DFT results

| crystal | space group | system | theory | remark | result |
|---|---|---|---|---|---|
| La2AuZnSi2 | P-6m2 | neutral La vacancy, 24-atom cell, from the pure elements | r²SCAN | - | formation energy 3.93 eV |
| hexagonal BaCaS2 | P63/mmc | (11-20)-oriented surface, 6.2 Å slab | GGA-PBEsol | - | ionization energy 3.79 eV |
| Rh4NiSi2 | R-3m | neutral Rh vacancy (5-fold site), 28-atom cell, from the pure elements | HSE | doubtful: it includes the strain energy of another functional's geometry | formation energy 0.77 eV |
| orthorhombic MgO7Zn6 | Imm2 | neutral native O interstitial, 28-atom supercell, referenced to the pure elements | LDA | doubtful: it includes the strain energy of another functional's geometry | formation energy 1.00 eV |
| monoclinic BaO6PbZr2 | Cm | N substituting for O (site 2 of 4), substituted fraction x = 1/24 | r²SCAN | - | lattice constant a 5.948 Å; lattice constant b 5.899 Å; lattice constant c 8.404 Å; mean distance from the doped site to its 3 nearest neighbours 2.332 Å; change in volume per atom -0.285 % |
| Mg8Au3Sn2 | Cmmm | - | optB88-vdW | - | density of states within about 0.4 eV of the Fermi level 0.289 states/eV per atom |
| triclinic Ag2AsSe4Sn | P1 | - | GGA-PBEsol | - | density of states within about 0.4 eV of the Fermi level 0.381 states/eV per atom |
| Ga2Al3As5 | C2 | neutral As-on-Al antisite (site 2 of 2), 40-atom cell | r²SCAN | - | mean outward shift of the defect site's first shell of neighbours 0.147 Å; largest shift of a host atom 0.162 Å |
| NaAgC2 | P4/mmm | neutral Ag interstitial, 32-atom cell | r²SCAN | - | largest shift of a host atom 1.020 Å |
| rhombohedral CoF6Rh | R-3 | (11-20)-oriented surface, 12.4 Å slab | HSE | - | largest spin moment on one atom 3.294 μB |
| YCu2Ga2 | P4/nmm | - | r²SCAN | - | formation energy -0.50 eV/atom |
| cubic perovskite strontium metasilicate | - | Nb substituting for Si, substituted fraction x = 1/8 | r²SCAN | doubtful | largest spin moment on one atom 0.558 μB |